Calculated properties

BEEF-vdW predicts that ordered CuBr1.5Cl0.5 in Pm (remark: doubtful: it relaxed to a cell whose proportions differ from the given one's by over 8%) has a near-Fermi-level density of states (DOS, window half-width ≈ 0.2 eV) of 0.628 states/eV per atom, a spin polarization near the Fermi level of -8.83 % and a maximum local spin moment of 0.409 Bohr magnetons.
DFT (LDA) gives KErTe2 in R-3m a near-Fermi-level density of states (DOS, window half-width ≈ 0.2 eV) of 4.399 states/eV per atom, a mean Fermi speed of 0.342 10⁵ m/s, a spin polarization near the Fermi level of -94.40 % and a maximum local spin moment of 2.561 Bohr magnetons.